Relaxed structures from a DFT study of the reaction PH3(g) → PH2* + H* (dissociative adsorption) at the two atoms of one dimer (bare Si and bare Si) on clean Si(001)-2×1, with one Sb atom in the nearest like top site that isn't bonded to the site

They can include metastable forms and reference structures, such as a clean host or a free molecule. Learned potentials proposed many of the starting structures, and made any amorphous part.

A slab (H35PSbSi111, net moment 1 μB), relaxed in r2SCAN+rVV10 with the first 64 atoms held:
148
Lattice="15.3748 0 0 0 15.3748 0 0 0 25" pbc="T T F"
H 1.922 0.789 6
H 5.766 0.789 6
H 9.609 0.789 6
H 13.453 0.789 6
H 1.922 3.055 6
H 5.766 3.055 6
H 9.609 3.055 6
H 13.453 3.055 6
H 1.922 4.633 6
H 5.766 4.633 6
H 9.609 4.633 6
H 13.453 4.633 6
H 1.922 6.899 6
H 5.766 6.899 6
H 9.609 6.899 6
H 13.453 6.899 6
H 1.922 8.476 6
H 5.766 8.476 6
H 9.609 8.476 6
H 13.453 8.476 6
H 1.922 10.742 6
H 5.766 10.742 6
H 9.609 10.742 6
H 13.453 10.742 6
H 1.922 12.32 6
H 5.766 12.32 6
H 9.609 12.32 6
H 13.453 12.32 6
H 1.922 14.586 6
H 5.766 14.586 6
H 9.609 14.586 6
H 13.453 14.586 6
Si 1.922 1.922 6.968
Si 5.766 1.922 6.968
Si 9.609 1.922 6.968
Si 13.453 1.922 6.968
Si 1.922 5.766 6.968
Si 5.766 5.766 6.968
Si 9.609 5.766 6.968
Si 13.453 5.766 6.968
Si 1.922 9.609 6.968
Si 5.766 9.609 6.968
Si 9.609 9.609 6.968
Si 13.453 9.609 6.968
Si 1.922 13.453 6.968
Si 5.766 13.453 6.968
Si 9.609 13.453 6.968
Si 13.453 13.453 6.968
Si 0 1.922 8.327
Si 3.844 1.922 8.327
Si 7.687 1.922 8.327
Si 11.531 1.922 8.327
Si 0 5.766 8.327
Si 3.844 5.766 8.327
Si 7.687 5.766 8.327
Si 11.531 5.766 8.327
Si 0 9.609 8.327
Si 3.844 9.609 8.327
Si 7.687 9.609 8.327
Si 11.531 9.609 8.327
Si 0 13.453 8.327
Si 3.844 13.453 8.327
Si 7.687 13.453 8.327
Si 11.531 13.453 8.327
Si 3.893 0 9.675
Si 7.654 0.002 9.682
Si 11.565 -0.001 9.695
Si 3.882 3.843 9.694
Si 7.642 3.842 9.691
Si 11.561 3.844 9.676
Si 15.329 3.843 9.673
Si 3.893 7.687 9.674
Si 7.652 7.685 9.678
Si 11.567 7.689 9.691
Si 15.346 7.689 9.69
Si 3.877 11.531 9.691
Si 7.647 11.533 9.69
Si 11.569 11.53 9.674
Si 15.326 11.531 9.675
Si 15.344 15.373 9.692
Si 1.943 0 10.942
Si 1.904 3.843 10.937
Si 9.609 3.848 10.944
Si 1.944 7.688 10.94
Si 1.902 11.531 10.938
Si 9.618 11.532 10.94
Si 9.603 0.009 10.964
Si 9.603 7.682 10.952
Si 5.77 0.002 11.129
Si 13.444 3.843 11.117
Si 5.77 7.685 11.125
Si 13.459 7.696 11.143
Si 13.447 11.53 11.126
Si 13.456 15.364 11.149
Si 5.763 3.845 11.165
Si 5.761 11.529 11.152
Si 1.923 1.924 12.267
Si 9.575 1.941 12.279
Si 1.927 5.764 12.265
Si 9.57 5.754 12.268
Si 1.922 9.61 12.267
Si 9.601 9.616 12.258
Si 9.611 13.448 12.276
Si 1.92 13.451 12.268
Si 13.467 1.928 12.53
Si 13.467 5.759 12.526
Si 5.772 9.597 12.543
Si 13.445 9.621 12.549
Si 5.763 13.462 12.545
Si 5.773 1.905 12.558
Si 5.783 5.784 12.557
Si 13.448 13.436 12.554
Si 11.417 5.744 13.732
Si 3.739 1.812 13.802
Si 7.806 1.832 13.799
Si 0.107 2.033 13.8
Si 11.434 1.955 13.767
Si 0.107 5.651 13.796
Si 3.746 5.876 13.799
Si 7.814 5.888 13.796
Si 3.743 9.499 13.797
Si 7.793 9.486 13.801
Si 0.101 9.723 13.798
Si 11.394 9.712 13.764
Si 0.103 13.336 13.802
Si 11.426 13.319 13.818
Si 7.788 13.537 13.799
Si 3.738 13.564 13.802
Si 2.863 3.846 14.536
Si 0.983 7.689 14.521
Si 2.865 11.53 14.535
Si 8.664 11.51 14.521
Si 10.506 15.332 14.538
Si 0.978 15.371 14.531
Si 10.613 7.713 14.75
Si 10.781 3.856 14.969
Si 8.292 15.364 15.218
Si 3.199 0.001 15.258
Si 0.633 3.844 15.264
Si 3.201 7.688 15.251
Si 8.262 7.691 15.294
Si 0.639 11.528 15.264
Si 10.887 11.503 15.253
Sb 8.178 3.858 15.413
P 11.535 7.73 16.849
H 12.94 7.698 16.967
H 11.206 8.863 17.615
H 11.15 6.674 17.694
